Compound  Space group  Method  Result
AgCu2Al  I4/mmm  MACE-MPA-0 (machine-learned potential)  elastic stiffness constant C44 61.37 GPa; ν (Hill average) 0.355
Rb2AuBr  R-3m  SevenNet-l3i5 (machine-learned potential)  elastic stiffness constant C44 6.08 GPa; ν (Hill average) 0.368; polycrystalline longitudinal elastic wave velocity vl 1.864 km/s; polycrystalline shear wave velocity 0.851 km/s; elastic Debye temperature θD 80.58 K